Formula, Space group, Method, Result
VSnTaS₆, "P3m1, #156", r²SCAN+rVV10, mass per unit volume 4.984 g/cc; nearest-neighbor distance averaged over all atoms 2.467 angstrom; unit cell dimension a 3.451 angstrom; c-axis length 17.54 angstrom; mean distance d_avg of the 6 nearest atoms from the V site 2.404 angstrom
Na₂AgAuSe₂, "P6̄m2, #187", DFT-r2SCAN, mass per unit volume 6.204 g/cc; nearest-neighbor distance averaged over all atoms 2.794 angstrom; unit cell dimension a 4.453 angstrom; c-axis length 7.930 angstrom; mean distance d_avg of the 3 nearest atoms from the Se site 2.571 angstrom
NbW, "Cmm2, #35", DFT-r2SCAN, mass per unit volume 13.68 g/cc; nearest-neighbor distance averaged over all atoms 2.759 angstrom; unit cell dimension a 3.212 angstrom; b 4.566 angstrom; c-axis length 13.75 angstrom; average Nb-site bond length (first coordination sphere) 2.961 angstrom
TiMnGa, I4mm, DFT-PBEsol, mass per unit volume 7.200 g/cc; nearest-neighbor distance averaged over all atoms 2.527 angstrom; unit cell dimension a 3.083 angstrom; c-axis length 8.373 angstrom; mean distance d_avg of the 14 nearest atoms from the Ti site 2.762 angstrom
TiRuV₂N₄, "P3m1, #156", DFT-r2SCAN, mass per unit volume 6.022 g/cc; nearest-neighbor distance averaged over all atoms 1.969 angstrom; unit cell dimension a 3.389 angstrom; c-axis length 8.506 angstrom; mean distance d_avg of the 5 nearest atoms from the Ru site 2.077 angstrom
ScPdAg, "Fmm2, #42", DFT-r2SCAN, mass per unit volume 8.128 g/cc; nearest-neighbor distance averaged over all atoms 2.812 angstrom; Pd–neighbour distance averaged over the 10 closest atoms 2.870 angstrom
AgCoIn2Bi2, F222, DFT-r2SCAN, mass per unit volume 9.745 g/cc; nearest-neighbor distance averaged over all atoms 2.933 angstrom; unit cell dimension a 5.743 angstrom; b 9.722 angstrom; c-axis length 9.941 angstrom; mean distance d_avg of the 10 nearest atoms from the Co site 2.946 angstrom
Cu₂In₂Sn, "P3̄m1, #164", DFT-r2SCAN, mass per unit volume 7.862 g/cc; nearest-neighbor distance averaged over all atoms 2.745 angstrom; unit cell dimension a 4.415 angstrom; c-axis length 5.949 angstrom; mean distance d_avg of the 11 nearest atoms from the Cu site 2.953 angstrom
KICl, "P1, #1", DFT-PBEsol, mass per unit volume 2.829 g/cc; nearest-neighbor distance averaged over all atoms 2.906 angstrom; average nearest-neighbor distance for chlorine atoms 2.588 angstrom; average nearest-neighbor distance for iodine atoms 2.928 angstrom
BeNa₂SiSe₄, "I4̄, #82", DFT-r2SCAN, mass per unit volume 3.527 g/cc; nearest-neighbor distance averaged over all atoms 2.414 angstrom; unit cell dimension a 6.499 angstrom; c-axis length 8.894 angstrom; Na–neighbour distance averaged over the 4 closest atoms 2.905 angstrom
Pt₆AgSb, "Fm3̄m, #225", DFT-r2SCAN, mass per unit volume 18.09 g/cc; nearest-neighbor distance averaged over all atoms 2.832 angstrom; unit cell dimension a 8.011 angstrom; mean distance d_avg of the 12 nearest atoms from the Ag site 2.832 angstrom
Hf₅Te, "C2/m, #12", DFT-r2SCAN, mass per unit volume 12.74 g/cc; nearest-neighbor distance averaged over all atoms 3.036 angstrom; unit cell dimension a 10.64 angstrom; b 3.979 angstrom; c-axis length 6.614 angstrom; β (conventional cell) 108.2 °
Ag₂SnSTe₂, "Cmc2₁, #36", DFT-r2SCAN, mass per unit volume 5.700 g/cc; nearest-neighbor distance averaged over all atoms 2.601 angstrom; unit cell dimension a 13.44 angstrom; b 7.567 angstrom; c-axis length 7.124 angstrom; Te–neighbour distance averaged over the 4 closest atoms 2.783 angstrom
Ti₃GeO₈, "Pmmm, #47", DFT-r2SCAN, mass per unit volume 4.693 g/cc; nearest-neighbor distance averaged over all atoms 1.927 angstrom; unit cell dimension a 2.924 angstrom; b 6.444 angstrom; c-axis length 6.464 angstrom; mean distance d_avg of the 6 nearest atoms from the Ti site 1.951 angstrom
CaLaRuCu, "Amm2, #38", DFT-r2SCAN, mass per unit volume 6.122 g/cc; nearest-neighbor distance averaged over all atoms 2.748 angstrom; unit cell dimension a 4.019 angstrom; b 4.070 angstrom; c-axis length 11.39 angstrom; mean distance d_avg of the 2 nearest atoms from the Ru site 2.517 angstrom
Ti₃S₂Se₄, "P3̄m1, #164", r²SCAN+D3(BJ), mass per unit volume 4.616 g/cc; nearest-neighbor distance averaged over all atoms 2.486 angstrom; unit cell dimension a 3.488 angstrom; c-axis length 17.87 angstrom; mean distance d_avg of the 6 nearest atoms from the Ti site 2.502 angstrom
Ti₃SSe₅, "P3m1, #156", rVV10, mass per unit volume 4.790 g/cc; nearest-neighbor distance averaged over all atoms 2.551 angstrom; unit cell dimension a 3.554 angstrom; c-axis length 18.08 angstrom; mean distance d_avg of the 6 nearest atoms from the Ti site 2.560 angstrom
SOI2, P21/m, r²SCAN+D3(BJ), mass per unit volume 4.059 g/cc; nearest-neighbor distance averaged over all atoms 2.007 angstrom; unit cell dimension a 4.250 angstrom; b 13.21 angstrom; c-axis length 4.421 angstrom; β (conventional cell) 95.41 °
NbZrTa₂Si₂, "Fmm2, #42", DFT-r2SCAN, mass per unit volume 9.927 g/cc; nearest-neighbor distance averaged over all atoms 2.636 angstrom; unit cell dimension a 5.123 angstrom; b 8.948 angstrom; c-axis length 8.790 angstrom; mean distance d_avg of the 15 nearest atoms from the Nb site 3.063 angstrom
Ba₃Ga₂WO₉, "P3̄m1, #164", DFT-r2SCAN, mass per unit volume 7.533 g/cc; nearest-neighbor distance averaged over all atoms 2.107 angstrom; unit cell dimension a 5.669 angstrom; c-axis length 6.963 angstrom; mean distance d_avg of the 6 nearest atoms from the Ga site 2.046 angstrom
Lu₃YO₆, "P3m1, #156", DFT-r2SCAN, mass per unit volume 9.145 g/cc; nearest-neighbor distance averaged over all atoms 2.229 angstrom; unit cell dimension a 3.589 angstrom; c-axis length 11.55 angstrom; average Lu-site bond length (first coordination sphere) 2.300 angstrom
PbSiTe₃, "P3̄1m, #162", r²SCAN+rVV10, mass per unit volume 6.350 g/cc; nearest-neighbor distance averaged over all atoms 2.615 angstrom; unit cell dimension a 7.248 angstrom; c-axis length 7.105 angstrom; Pb–neighbour distance averaged over the 6 closest atoms 3.175 angstrom
Cu8PdPt, P4/m, DFT-r2SCAN, mass per unit volume 10.96 g/cc; nearest-neighbor distance averaged over all atoms 2.532 angstrom; unit cell dimension a 5.761 angstrom; c-axis length 3.696 angstrom; mean distance d_avg of the 12 nearest atoms from the Cu site 2.586 angstrom
Pb₂SiC₃, "P3m1, #156", DFT-r2SCAN, mass per unit volume 8.233 g/cc; nearest-neighbor distance averaged over all atoms 1.985 angstrom; unit cell dimension a 3.520 angstrom; c-axis length 8.996 angstrom; C–neighbour distance averaged over the 4 closest atoms 2.096 angstrom